First-principles data

* YSi2 (yttrium silicide), film with its surfaces parallel to the (10-11) planes, approximately 8 Å thick: HSE06 (remark: doubtful) density of states within about 0.2 eV of the Fermi level 0.267 states/eV per atom
* Ta6Mo intermetallic [I4/mmm, #139], (101) face, 9.6 Å thick layer: r²SCAN density of states within about 0.2 eV of the Fermi level 0.841 states/eV per atom
* InGa7AsP7 [Pm], far pair: MS-B86bl calculated widest gap near the Fermi level 1.538 eV, calculated gap between filled and empty levels 1.538 eV
* Au3Cu2 intermetallic [I4/mmm, #139], platinum-on-copper substitution, substituted fraction x = 1/10: HSE06 density of states within about 0.4 eV of the Fermi level 0.220 states/eV per atom
* Hf3S2Se2Te2 [C2, #5]: GLLB-SC mean electron mass 0.52 electron masses
* CoPt2Cu [I4/mmm], (100) surface, 5.7 Å film: PBEsol net moment 0.67 μB per atom
* NaCdAs (sodium cadmium arsenide) [Pnma, #62], (001) face, 8.0 Å thick layer: WC ionization potential 2.99 eV
* Pt3S2Te2Se2, ultrathin sheet: SCAN calculated band gap 0.93 eV
* Ba2PtAl [R3m]: PET-MAD-S 1.6 (machine-learned potential) elastic constant C11 49.57 GPa, elastic constant C12 25.59 GPa, elastic constant C13 4.09 GPa, elastic constant C33 23.82 GPa, elastic constant C44 -0.51 GPa
* GaAl7N4P4 [Cm, #8], neutral antisite gallium on the aluminum sublattice (site 1 of 7), 48 atoms per supercell: r²SCAN mean outward shift of the defect site's first shell of neighbours 0.070 Å, largest shift of a host atom 0.077 Å
* ScIn3Al4N8 (scandium indium aluminum nitride) [C2, #5], carbon-on-nitrogen substitution (site 1 of 4), substituted fraction x = 1/16: HLE16 net spin moment of the cell 0.999 μB, largest spin moment on one atom 0.393 μB
* Pt3Sb2 (platinum antimonide) [Ibam, #72]: OFR2 density of states within about 0.2 eV of the Fermi level 0.314 states/eV per atom
* Sr2ScBiO6 [R-3], Ba substituting for Sr, 1 in 8: PBEsol calculated widest gap near the Fermi level 2.140 eV, calculated gap between filled and empty levels 2.140 eV
* La6GaSb2 (lanthanum gallium antimonide) [P-62m, #189]: r²SCAN lattice constant a 8.644 Å, lattice constant c 4.485 Å, density 6.561 g/cm³, mean distance to the nearest neighbour 3.246 Å, shortest distance between two atoms 3.084 Å
* ferberite (FeWO4) [P2/c, #13], (001) face, 7.4 Å thick layer: PBEsol surface energy 1.09 J/m²
* rhombohedral BaTiO3, sodium-on-barium substitution, substituted fraction x = 1/9: PBEsol substitution energy 4.76 eV
* LiSr2Fe2N3 (lithium strontium iron nitride) [C2/c, #15], indium-on-iron substitution, substituted fraction x = 1/8: r²SCAN+rVV10 calculated widest gap near the Fermi level 0.675 eV, calculated gap between filled and empty levels 0.675 eV
* Ba6HfO8 (barium hafnium oxide) [Fm-3m, #225], neutral native barium interstitial, vs. pure elements, 30 atoms/cell: PBEsol defect formation energy 0.92 eV
* Hf4SnGe [P4/mcc], Al substituting for Ge, 25% Al: MGGAC density of states within about 0.4 eV of the Fermi level 0.436 states/eV per atom
* TaWReS6 [Cm]: HSE12s+SOC calculated band gap 0.97 eV
* PtCu3 [C2/m], neutral Cu vacancy (site 3 of 3), 32-atom cell, Cu-rich: HSE06 (remark: doubtful: it includes the strain energy of another functional's geometry) defect formation energy 1.41 eV
* CuInAl4O8 (copper indium aluminum oxide) [F-43m, #216], neutral antisite indium on the aluminum sublattice, vs. pure elements, 56 atoms/cell: r²SCAN+D3(BJ) defect formation energy 4.25 eV
* Ni6AlTe2 (nickel aluminum telluride) [Cm, #8], neutral aluminum-site vacancy, 36 atoms per supercell: r²SCAN density of states within about 0.4 eV of the Fermi level 0.896 states/eV per atom
* GeP, silicon-on-phosphorus substitution in a sheet, substituted fraction x = 1/18: LDA net spin moment of the cell 0.998 μB, largest spin moment on one atom 0.484 μB